Computed values

PBEsol ΔSCF on r2SCAN+rVV10 geometries predicts that a C atom (in C3H6O; bonded to 3 H and C; C-C 1.52 Å) of reacted acetone (inserted into a surface Si-O bond) on amorphous SiO₂ bearing 4.1 fluorine atoms per square nanometer (coverage 0.69 per nm²) (remark: not checked against measurements; one small patch, and a learned potential made the glass; the surface is metastable, as it has a lower form; other products may be lower) has a core-level C 1s binding-energy shift (relative to C bonded to 3 H and C in gaseous acetone) of -0.33 eV.